DFT results

| Compound | Symmetry | Functional | Result |
|---|---|---|---|
| InAl$_{3}$Sb$_{2}$As$_{2}$ | R3m | MACE-MPA-0 (machine-learned potential) | lowest ω$_{opt}$(Γ) (< 0 if imaginary) 35.22 1/cm |
| GePb$_{4}$C$_{4}$Sn | I$\bar{4}$ | r2SCAN meta-GGA | single-crystal elastic constant C44 70.56 GPa; isotropic Poisson ratio (VRH) 0.236; polycrystalline longitudinal elastic wave velocity v$_{l}$ 4.218 km s⁻¹; S-wave velocity of the polycrystalline material 2.481 km s⁻¹; elastic Debye temperature θ$_{D}$ 300.5 K |